When AlGaN2 in P3m1 is calculated with optB88-vdW, the computed maximum gap around the Fermi energy is 2.897 eV and the computed highest occupied to lowest unoccupied eigenvalue gap is 2.897 eV. We ran HSE06 on a (0001) slab of 2H-germanium (13.2 Å film, hydrogen-capped) and found that its E$_{vac}$ − E$_{VBM}$ is 4.6 eV. We ran PBE+D3(BJ) on a freestanding sheet of rhombohedral In$_2$TeSe in R3m, No. 160 (1 layer) (remark: doubtful) and found that its electron affinity is 4.1 eV. When a neutral Mo-on-Nb antisite (MoNb) in orthorhombic TaNb$_2$MoAl$_{12}$ in Pmmm, No. 47 (32-atom cell, from the pure elements) is calculated with r²SCAN, the energy of formation is 0.8 eV. We ran LDA on a neutral missing S atom (VS) in orthorhombic palladium disulfide in Pbca, No. 61 (24-atom cell, Pd-rich) (remark: doubtful: it includes the strain energy of another functional's geometry) and found that its energy of formation is 1.9 eV. We ran MACE-MPA-0 (machine-learned potential) on a (11-20) slab of hexagonal tantalum monophosphide in P-6m2, No. 187 (6.6 Å film) and found that its specific surface energy is 2.1 J/m². When the (010) surface of LiAgCo2O4 in C2/m (7.1 Å film) is calculated with PBEsol, the specific surface energy is 1.5 J/m². We ran WC on Al2InB3Sb6 in Cm (remark: doubtful: it includes the strain energy of another functional's geometry) and found that its formation energy from the elements is 0.3 eV/atom. When a (11-20) slab of trigonal Cu$_2$InGaO$_4$ in P-3m1, No. 164 (4.7 Å film) is calculated with PBEsol, the specific surface energy is 0.9 J/m². When a neutral missing Ge atom (VGe) (site 3 of 7) in trigonal PbGe$_7$ in P3m1, No. 156 (32-atom cell) is calculated with LAK (remark: doubtful), the N(E) within ~0.4 eV of E$_F$ is 0.211 states/eV per atom. When Zn5HgS6 in Pm is calculated with MS2, the volume is 21 Å³ per atom. We ran PBE on a (110) slab of tetragonal NbNO in I4$_1$md, No. 109 (4.2 Å film) and found that its electron affinity is 4.5 eV. When rhombohedral TiBiAl$_2$O$_6$ in R3, No. 146 is calculated with r²SCAN, the computed band gap is 0.0 eV. When a (010) slab of monoclinic Li$_2$GaAlO$_4$ in C2/m, No. 12 (4.3 Å film) is calculated with r²SCAN+rVV10, the electron affinity is 3.1 eV. When hexagonal HfTaN$_2$ in P-6m2, No. 187 is calculated with PBE, the N(E) within ~0.4 eV of E$_F$ is 0.339 states/eV per atom, the Hill shear modulus is 174.5 GPa, the Hill Young's modulus E$_H$ is 436.9 GPa, the elastic tensor component C$_{11}$ is 563.5 GPa, the elastic tensor component C$_{12}$ is 171.6 GPa and the elastic tensor component C$_{13}$ is 147.4 GPa. When a (11-20) slab of trigonal GaAl$_2$P$_3$ in P3m1, No. 156 (9.7 Å film) is calculated with WC, the E$_{vac}$ − E$_{VBM}$ is 5.6 eV. When monoclinic Sc$_2$AlInO$_6$ in Cm, No. 8 is calculated with MACE-MPA-0 (machine-learned potential), the volume is 13 Å³ per atom. When a freestanding sheet of rhombohedral Ga$_2$SeS in R3m, No. 160 (3 layers) is calculated with revPBE+D3(BJ), the computed band gap is 1.3 eV. We ran LDA on hexagonal elemental tin in P6$_3$/mmc, No. 194 and found that its N(E) within ~0.4 eV of E$_F$ is 0.065 states/eV per atom. We ran HSE06 on Mo2SSe3 in P3m1 and found that its computed maximum gap around the Fermi energy is 1.265 eV and its computed highest occupied to lowest unoccupied eigenvalue gap is 1.265 eV. When S replacing Se (SSe) (site 7 of 7) in monoclinic BGSe in Pc, No. 7 (1 in 14) is calculated with PBEsol, the unit-cell edge length a is 7.607 Å, the unit-cell edge length b is 6.506 Å, the lattice constant c is 14.64 Å, the average distance from the impurity site to the 3 nearest atoms is 2.370 Å and the volume change per atom is -1.141 %. When orthorhombic SnPbCr$_2$O$_8$ in Immm, No. 71 is calculated with MACE-MPA-0 (machine-learned potential), the volume is 12 Å³ per atom. When monoclinic Ge$_2$SiN$_4$ in Cc, No. 9 is calculated with SCAN, the computed maximum gap around the Fermi energy is 2.784 eV and the computed highest occupied to lowest unoccupied eigenvalue gap is 2.784 eV. When hexagonal SbIn$_2$As$_3$ in P-6m2, No. 187 is calculated with RPBE, the N(E) within ~0.4 eV of E$_F$ is 0.388 states/eV per atom.